compound; symmetry; case; functional; remark; result
Ru (0001), bare; -; "tricarbonyl(trimethylenemethane)ruthenium adsorbed on a full inhibitor layer of iodoethane (bound by EtI → C2H4* + I* + ½ H2; 2.5 per nm²), less one molecule per cell,, 1.57 nm² surface unit cell"; r²SCAN+rVV10; the inhibitors move aside, over an unknown barrier; "d(C_ads–Ru_surf), shortest 2.18 angstrom; vertical distance of the precursor's Ru above the undisturbed layer's highest heavy atom 0.1 angstrom; net Bader charge on the adsorbed molecule -1.33 e"
amorphous In-Ga-Zn oxide (In:Ga:Zn = 1:3:2); -; Ga atom (bonded to 4 O at 1.79 to 1.90 Å), defect-free, quenched sample 5; r²SCAN with semicore states; "such values missed their lab check; a learned potential made the glass"; ⁷¹Ga quadrupolar coupling constant C_Q -25.0 MHz
amorphous SiO2 with 1.4 free OH per nm²; -; one impact of a neutral 25 eV Ar atom, incident along the normal, on a line that passes 1.52 Å from O 3.6 Å below the top and 1.12 Å from O 6.3 Å below the top, slab at 0 K, depths below the host's highest atom, negative above it; r²SCAN molecular dynamics; "one trajectory, not a mean; a learned potential made the glass"; "instantaneous penetration depth of the projectile at 37.5 fs 2.86 angstrom; instantaneous penetration depth of the projectile at 44.3 fs 3.49 angstrom; instantaneous penetration depth of the projectile at 67.5 fs 5.15 angstrom; instantaneous penetration depth of the projectile at 129 fs 4.09 angstrom; instantaneous penetration depth of the projectile at 250.5 fs 2.02 angstrom; instantaneous penetration depth of the projectile at 372 fs 0.36 angstrom"
B-Nb2O5; C2/c, No. 15; C_O defect, 8f Wyckoff site, 2 Nb neighbours at a mean 1.94 Å, elemental reservoirs; r²SCAN with HSE06 band edges; "a lower state may be missing; an unsure finite-size correction; not checked against measurements"; "formation energy with the Fermi level at midgap 0.87 eV; most stable charge state with the Fermi level at midgap 6 e"
CsCl-type ScRu; -; -; r²SCAN + spin-orbit coupling; not checked against measurements; product of bulk resistivity and electron mean free path, ρ₀λ, for constant mean free path 6.62 ×10⁻¹⁶ Ω m²
gas-phase reaction SiCl3(CH2CH2CH3) + cyclo[OSiH2OSiH2OSiH2] → SiCl2(CH2CH2CH3)(OSiH2OSiH2OSiH2Cl); -; "second reactant: a molecular model of a siloxane ring of three Si; surface modeled: silica"; transition-state theory with Eckart tunneling on ωB97M-V//ωB97X-D3(BJ); "not checked against measurements; part of the path wasn't followed, so the barrier may be higher"; "log10 of the ratio of reaction rate to collision rate at 100 °C in the high-pressure limit -22.2; log10 of the ratio of reaction rate to collision rate at 200 °C in the high-pressure limit -18.8; log10 of the ratio of reaction rate to collision rate at 300 °C in the high-pressure limit -16.6; log10 of the ratio of reaction rate to collision rate at 400 °C in the high-pressure limit -15.0"
a-Al2O3 between two Mo(110) contacts (6.2 extra O/nm²); -; "O atom (bonded to 2 Al at 1.75 to 1.79 Å and 1 Mo at 2.15 Å; 2.2 Å into the amorphous Al2O3 from the electrode's outer plane) in a stack"; PBEsol ΔSCF on r²SCAN geometries; "atoms' shifts narrowly missed their lab check; one small model of the interface; the stack has a lower, rebuilt form; the oxide's binding energies are probably too high"; O 1s core-electron binding energy (CEBE) from the Fermi level, with one-line calibration to experiment 531.10 eV
SiO2 on Si(001) (model 2); -; Si dangling bond (backed by three Si, a centre of the Pb family) near the interface, 1.2 Å into the Si from interface 2, total charge 0, reaction: Si-H + H′2 → Si-H′ + HH′; r²SCAN + transition-state theory with a kT/h prefactor; "one path at one site in one model; the reactants have a lower arrangement; the same calculation in HSE06 missed its lab check"; "base-10 logarithm of the zero-point-corrected forward rate in s⁻¹ at 125 °C -16.2; base-10 logarithm of the zero-point-corrected forward rate in s⁻¹ at 400 °C -4.1"
ZrO2:Sc (Pca2₁, 6.25% cation-site substitution, 1.56% of O sites vacant for charge balance); -; (001) film, -1% biaxial strain, Zr30Sc2O63 SQS cell, homogeneous polarization switching via the tetragonal phase; DFT (PBEsol); not checked against measurements; "ferroelectric switching barrier 30.4 meV per formula unit; energy of the switched state relative to the initial state, with the dopant sites unchanged 4.3 meV per formula unit; switched charge density along c divided by two (P_s) 53.3 μC/cm²"
InGaZnO4 in the amorphous state; -; "Ga atom (bonded to 4 O; 3.40 Å from the defect) at an O vacancy holding one H (charge +1; as H on metal; the missing O was bonded to 2 In and 1 Zn; nearest metals In at 2.0 Å, In at 2.2 Å, Zn at 2.6 Å, Ga at 3.4 Å and Ga at 3.6 Å)"; LAK on r²SCAN geometries; "such values missed their lab check; a learned potential made the glass; includes a lasting rearrangement of the glass; the sign means little, as η is near 1"; ⁷¹Ga quadrupolar coupling constant C_Q -14.8 MHz
Pt2Si (platinum silicide); I4/mmm, No. 139; (001) surface, outer planes as cut: Si/Pt2/Si/Pt2 at depths of 0.0/1.5/3.0/4.5 Å, axes: 4.0 × 4.0 × 6.0 Å; optB88-vdW//rev-vdW-DF2; not checked against measurements; E_surf (at mid-range chemical potentials) 1.67 J m-2
beta-Si3N4; P6_3/m, No. 176; Ta_Si defect, most stable geometry for each charge state; DD-r²SCAN; "the supercell may bias an open shell's anisotropy; not checked against measurements"; "strain derivative of the formation energy in charge state 0 under tensile biaxial strain in the (001) plane -193 meV/%; minimum ∂E_form/∂ε over orientations, uniaxial tension along [100] with lateral relaxation, charge state 0 -118 meV/%; maximum ∂E_form/∂ε over orientations, uniaxial tension along [100] with lateral relaxation, charge state 0 3 meV/%"
Mo (110), bare; -; reaction Mo(MeCp)(CO)2(NO) → Mo(MeCp)(CO)2* + NO* (Mo(MeCp)(CO)2(NO) = dicarbonyl(methylcyclopentadienyl)(nitrosyl)molybdenum), 1.12 nm² surface unit cell; optB88-vdW//r²SCAN+rVV10; r2SCAN+rVV10 missed its lab check on barriers; E_TS relative to the separated reactants -4.36 eV
vapor-phase elimination of atomic F from CFClI to give CClI; -; -; PBE0-D3(BJ)//ωB97X-D3(BJ); not checked against measurements; BDE at 0 K 4.41 eV
ZrBr (zirconium bromide); R-3m, No. 166; r2SCAN-optimized geometry; r²SCAN + Boltzmann transport with a constant mean free path; "not checked against measurements; without dispersion, so weakly bound layers or chains may lie too far apart; its Fermi surface is small, so slight doping could change this greatly; it has a gap, or nearly one, in some functional, so may be no metal"; "three-axis average of the transverse orbital MR at a field-mean free path product of 100 T nm 1.4 %; three-axis average of the transverse orbital MR at a field-mean free path product of 1000 T nm 80 %; relative resistivity change from orbital motion in a longitudinal magnetic field, averaged over three axes at Bℓ = 100 T nm 0.55 %; relative resistivity change from orbital motion in a longitudinal magnetic field, averaged over three axes at Bℓ = 1000 T nm 4.9 %"
free-standing (001) slab of polar orthorhombic (Pca21) Hf0.5Zr0.5O2 with 6 cation layers; -; polar c axis, alternating Hf/Zr planes, Cl⁻ and H⁺ added to the positive and negative faces respectively, 1 of each per 26 Å² surface cell; r²SCAN+rVV10; not checked against measurements; "polar displacement at the film center normalized to the bulk value (along the bulk polar direction) 110 %; in-plane polar displacement of cations relative to anions at the film centre (magnitude) 0.016 angstrom; cation off-centring towards the positive face, measured relative to the anions at the film centre 0.320 angstrom"